trigonal AlB2N8Sc5 (space group P3m1), under 3 GPa pressure by DFT-HSE06 → calculated energy gap 2.93 eV